DFT results

Crystal, Symmetry, System, Method, Remark, Dissolution energy of Li from bulk Li (Ru-rich) [eV], Dissolution energy of Li from bulk Li (Al-rich) [eV]
Ru2Al3, No. 139, "Li(Al) center, the lowest of the inequivalent sites, rich limits set by the pure elements or spontaneous vacancies, ignoring other compounds", PBEsol on r2SCAN geometries, not checked against measurements, 0.40, 1.52